formula, system, method, remark, energy required to break the bond at T = 0 K [eV]
the gas-phase dissociation Mn(MeCp)(CO)3 → Mn(CO)3 + MeCp, -, r²SCAN-D4//ωB97X-D3(BJ), not checked against measurements; the double hybrid and the other functionals disagree, 4.81
reaction PbF₂(g) → PbF(g) + F(g), -, ωB97M-V//ωB97X-D3(BJ), not checked against measurements, 4.41
reaction SbFCl₂(g) → SbCl₂(g) + F(g), -, ωB97M-V//ωB97X-D3(BJ), not checked against measurements, 4.59
the gas-phase dissociation SiH3Cl → SiH2Cl + H, -, r²SCAN-D4//ωB97X-D3(BJ), not checked against measurements, 3.69
the gas-phase dissociation BMe3(NH3) → BMe2(NH3) + CH3, -, PBE0-D3(BJ)//ωB97X-D3(BJ), not checked against measurements, 3.97
reaction CuH₂(g) → CuH(g) + H(g), -, r²SCAN-D4//ωB97X-D3(BJ), not checked against measurements; the double hybrid and the other functionals disagree, 1.61
cleavage of the Ge(SH)₂–SH bond in gas-phase Ge(SH)₃, -, PBE0-D3(BJ)//ωB97X-D3(BJ), not checked against measurements, 1.44
cleavage of the SnF₃–OH bond in gas-phase SnF₃(OH), -, r²SCAN-D4//ωB97X-D3(BJ), not checked against measurements, 3.46
reaction MoO₃(g) → MoO₂(g) + O(g), -, PBE0-D3(BJ)//ωB97X-D3(BJ), not checked against measurements, 5.71
the gas-phase dissociation AcOtBu → CH3C(O)OC(CH3)2 + CH3, parent molecule: tert-butyl acetate, B2GP-PLYP-D3(BJ)//ωB97X-D3(BJ), not checked against measurements, 3.63
reaction SiF₃O(g) → SiF₃(g) + O(g), -, CCSD(T)//ωB97X-D3(BJ), not checked against measurements, 4.94
reaction MoO(NH₂)(g) → Mo(NH₂)(g) + O(g), -, ωB97M-V//ωB97X-D3(BJ), not checked against measurements; a structure keeps a stray imaginary mode, 6.42
gas-phase dissociation IrMe2 → IrMe + CH3, -, CCSD(T)//ωB97X-D3(BJ), not checked against measurements, 2.61
reaction ZrHCl₂(g) → ZrHCl(g) + Cl(g), -, ωB97M-V//ωB97X-D3(BJ), not checked against measurements, 5.34
reaction AuCl(C₂H₄)(g) → Au(C₂H₄)(g) + Cl(g), -, r²SCAN-D4//ωB97X-D3(BJ), not checked against measurements, 4.58
the gas-phase dissociation Ir(CO)(CNMe) → Ir(CNMe) + CO, CNMe: methyl isocyanide, PBE0-D3(BJ)//ωB97X-D3(BJ), not checked against measurements, 2.45
gas-phase dissociation Al(EtCp) → Al + EtCp, -, CCSD(T)//ωB97X-D3(BJ), not checked against measurements, 3.95
gas-phase dissociation SbH2(OiPr) → SbH(OiPr) + H, -, B2GP-PLYP-D3(BJ)//ωB97X-D3(BJ), not checked against measurements, 2.62
the gas-phase dissociation Ru(allyl)Br(CO)3 → Ru(allyl)(CO)3 + Br, -, PBE0-D3(BJ)//ωB97X-D3(BJ), not checked against measurements, 2.95
reaction SiCl(OH)(g) → Si(OH)(g) + Cl(g), -, CCSD(T)//ωB97X-D3(BJ), not checked against measurements, 4.60
reaction CoBr₂(g) → CoBr(g) + Br(g), -, ωB97M-V//ωB97X-D3(BJ), not checked against measurements, 3.44
the gas-phase dissociation Nb(NtBu)(OH)3 → Nb(OH)3 + NtBu, -, ωB97M-V//ωB97X-D3(BJ), not checked against measurements; a ground state's spin is unsure, 5.48
the gas-phase dissociation SnMe2(OMe)2 → SnMe2(OMe) + OCH3, -, PBE0-D3(BJ)//ωB97X-D3(BJ), not checked against measurements, 3.24
gas-phase dissociation GeMeCl2 → GeMeCl + Cl, -, CCSD(T)//ωB97X-D3(BJ), not checked against measurements, 2.56
cleavage of the W(CO)–NH₃ bond in gas-phase W(CO)(NH₃), -, CCSD(T)//ωB97X-D3(BJ), not checked against measurements; a ground state's spin is unsure, 1.44
the gas-phase dissociation PtI2 → PtI + I, -, r²SCAN-D4//ωB97X-D3(BJ), "not checked against measurements; includes a large, rough spin-orbit shift", 3.14
gas-phase dissociation EtSH → CH3CHSH + H, parent molecule: ethanethiol, PBE0-D3(BJ)//ωB97X-D3(BJ), not checked against measurements, 3.78
reaction HfCl₂Br₂(g) → HfClBr₂(g) + Cl(g), -, B2GP-PLYP-D3(BJ)//ωB97X-D3(BJ), not checked against measurements, 5.26
gas-phase dissociation SnMe3(OAc) → SnMe3 + OAc, -, B2GP-PLYP-D3(BJ)//ωB97X-D3(BJ), not checked against measurements, 4.15
gas-phase dissociation RhMeF2 → RhF2 + CH3, -, CCSD(T)//ωB97X-D3(BJ), not checked against measurements, 1.90
reaction TeOF₃(g) → TeOF₂(g) + F(g), -, r²SCAN-D4//ωB97X-D3(BJ), not checked against measurements, 2.07
the gas-phase dissociation [InF3]2 → InF3 + InF3, -, B2GP-PLYP-D3(BJ)//ωB97X-D3(BJ), not checked against measurements, 2.15